formula; symmetry; system; method; remark; result
MgO; Fm-3m; N on O's site, charge +1, 2 unpaired electrons, no free-carrier scattering; PBEsol (partly with r²SCAN force constants) + T-matrix and Boltzmann transport; "the same calculation in r2SCAN missed its lab check on dopants that give free carriers; the defect's scattering is probably a little low; leaves out scattering by the defect's spin or reorientation; sensitive to a small gap between the defect's levels"; "threshold defect concentration (lowering the lattice thermal conductivity at 300 K by 10%) 1.8e+19 cm⁻³; threshold defect concentration (lowering the lattice thermal conductivity at 300 K by 50%) 2.4e+20 cm⁻³"
C; Fd-3m; interstitial Fe, charge -1, 1 unpaired electron, no free-carrier scattering; PBEsol (partly with r²SCAN force constants) + T-matrix and Boltzmann transport; "the same calculation in r2SCAN missed its lab check on dopants that give free carriers; leaves out scattering by the defect's spin or reorientation; rough, as its spin state depends on the k-points; sensitive to a small gap between the defect's levels"; "threshold defect concentration (lowering the lattice thermal conductivity at 300 K by 10%) 6.8e+17 cm⁻³; threshold defect concentration (lowering the lattice thermal conductivity at 300 K by 50%) 8.4e+18 cm⁻³"
diamond-cubic Ge; Fd-3m; Te on Ge's site, charge +2, no free-carrier scattering; PBEsol (partly with r²SCAN force constants) + T-matrix and Boltzmann transport; "the same calculation in r2SCAN missed its lab check on dopants that give free carriers; from a small supercell, whose images affect the defect strongly; the host's gap nearly or wholly closes in this functional"; "threshold defect concentration (lowering the lattice thermal conductivity at 300 K by 10%) 2.5e+19 cm⁻³; threshold defect concentration (lowering the lattice thermal conductivity at 300 K by 50%) 4.6e+20 cm⁻³"
α-gallium(III) nitride; -; germanium replacing gallium, q = +1, without phonon-carrier scattering, orientational average; HSE06 (partly with r²SCAN force constants) + T-matrix and Boltzmann transport; "the same calculation in r2SCAN missed its lab check on dopants that give free carriers; the defect's scattering is probably a little low"; threshold defect concentration (lowering the lattice thermal conductivity at 300 K by 10%) 8.7e+19 cm⁻³
4H-carborundum; -; lead replacing silicon, polytype 4H, site Si_h, defect charge q = 0, directional avg.; PBEsol (partly with r²SCAN force constants) + T-matrix and Boltzmann transport; "the same calculation in r2SCAN missed its lab check; from a small supercell, whose images affect the defect strongly"; "threshold defect concentration (lowering the lattice thermal conductivity at 300 K by 10%) 9.6e+17 cm⁻³; threshold defect concentration (lowering the lattice thermal conductivity at 300 K by 50%) 2.9e+19 cm⁻³"
wurtzite ZnO; P63mc; Sc on Zn's site, charge +1, no free-carrier scattering, averaged over directions; PBEsol (partly with r²SCAN force constants) + T-matrix and Boltzmann transport; "the same calculation in r2SCAN missed its lab check on dopants that give free carriers; the defect's scattering is probably a little low"; threshold defect concentration (lowering the lattice thermal conductivity at 300 K by 10%) 7.5e+19 cm⁻³
alpha-Al2O3; R-3c; Be on Al's site, charge +3, Be relaxed off the site, no free-carrier scattering, averaged over directions; PBEsol (partly with r²SCAN force constants) + T-matrix and Boltzmann transport; "the same calculation in r2SCAN missed its lab check on dopants that give free carriers; the defect's scattering is probably a little low"; "threshold defect concentration (lowering the lattice thermal conductivity at 300 K by 10%) 2.6e+19 cm⁻³; threshold defect concentration (lowering the lattice thermal conductivity at 300 K by 50%) 3.8e+20 cm⁻³"
wurtzite aluminium nitride; -; tungsten replacing aluminum, charge state +1, 2 unpaired electrons, free-carrier scattering neglected, directionally averaged; PBEsol (partly with r²SCAN force constants) + T-matrix and Boltzmann transport; "the same calculation in r2SCAN missed its lab check on dopants that give free carriers; the defect's scattering is probably a little low; leaves out scattering by the defect's spin or reorientation"; "threshold defect concentration (lowering the lattice thermal conductivity at 300 K by 10%) 1.4e+18 cm⁻³; threshold defect concentration (lowering the lattice thermal conductivity at 300 K by 50%) 3.3e+19 cm⁻³"
AlSb; F-43m; Ge on Al's site, charge +1, no free-carrier scattering; r²SCAN + T-matrix and Boltzmann transport; "this method missed its lab check on dopants that give free carriers; the defect's scattering is probably a little low"; "threshold defect concentration (lowering the lattice thermal conductivity at 300 K by 10%) 1.8e+19 cm⁻³; threshold defect concentration (lowering the lattice thermal conductivity at 300 K by 50%) 2.7e+20 cm⁻³"
c-boron monoarsenide; -; magnesium replacing boron, q = -1, no scattering by free electrons or holes; PBEsol (partly with r²SCAN force constants) + T-matrix and Boltzmann transport; the same calculation in r2SCAN missed its lab check on dopants that give free carriers; "threshold defect concentration (lowering the lattice thermal conductivity at 300 K by 10%) 4.6e+17 cm⁻³; threshold defect concentration (lowering the lattice thermal conductivity at 300 K by 50%) 5.1e+18 cm⁻³"
diamond cubic elemental silicon; -; interstitial iron atom, +1 charge state with 3 unpaired e⁻, excluding scattering by free carriers; HSE06 (partly with r²SCAN force constants) + T-matrix and Boltzmann transport; "the same calculation in r2SCAN missed its lab check on dopants that give free carriers; leaves out scattering by the defect's spin or reorientation; rough, as its electronic state depends on the k-points"; "threshold defect concentration (lowering the lattice thermal conductivity at 300 K by 10%) 4.5e+18 cm⁻³; threshold defect concentration (lowering the lattice thermal conductivity at 300 K by 50%) 9.1e+19 cm⁻³"
zinc-blende GaAs; F-43m; Ag on Ga's site, charge -2, no free-carrier scattering; r²SCAN + T-matrix and Boltzmann transport; "this method missed its lab check on dopants that give free carriers; the defect's scattering is probably a little low"; "threshold defect concentration (lowering the lattice thermal conductivity at 300 K by 10%) 6.4e+18 cm⁻³; threshold defect concentration (lowering the lattice thermal conductivity at 300 K by 50%) 1.5e+20 cm⁻³"